First-principles data

| crystal | space group | method | E_abs(Bi³⁺, A band) [eV] |
|---|---|---|---|
| LaGaTeO6 | P-31c | r2SCAN with spin-orbit coupling, ΔSCF scaled to measurement | 3.982 |